ordered AlP0.75As0.25 (Amm2), [010] axis strained uniaxially by +2.4%
functional: r2SCAN
remark: doubtful
electron effective mass: 0.33 m_e

Co2Ir (I4/mmm), at 10 GPa
functional: PBEsol
change in volume: -3.349 %

cubic SrHfO3 (Pm-3m)
functional: GW (G₀W₀@PBE)
calculated band gap: 5.66 eV
lab value: band gap 6.1 eV (cubic perovskite)

beta-ClCu, under biaxial strain of +1% in the (0001) plane, other dimensions fixed
functional: PBE
lowest optical phonon at the zone centre (negative if imaginary): 35.55 cm⁻¹

LaLi3PSb (P3m1)
functional: GW (G₀W₀@PBE)
calculated band gap: 0.55 eV

Au2CuSn3 (Cm)
functional: LDA
remark: doubtful
density of states within about 0.4 eV of the Fermi level: 0.377 states/eV per atom

BN (P-6m2), initial space group P-6m2
functional: LDA
bulk modulus: 140 GPa
lab value: BN (zinc blende, F-43m): bulk modulus 400 GPa (300 K)

gamma-Ge3N4 (Fd-3m)
functional: LDA
volume: 9.7 Å³/atom

PbMgSe2 (R3m)
functional: LDA
volume: 27.7 Å³/atom

TaO2 (Fm-3m), at 6 GPa
functional: PBEsol
density of states within about 0.2 eV of the Fermi level: 1.329 states/eV per atom
mean Fermi velocity: 1.956 10⁵ m/s
enthalpy relative to the rutile structure: 196.3 meV/atom

Ge3N8Zr3 (R3), biaxial ε∥ = +1.6%, (0001) plane
functional: SevenNet-l3i5 (machine-learned potential)
remark: doubtful: it relaxed to a cell whose proportions differ from the given one's by over 8%
volume: 13.2 Å³/atom

GeSi2N4 (P21/m), -2% biaxial strain in the (001) plane
functional: GFN1-xTB (tight binding)
calculated band gap: 3.81 eV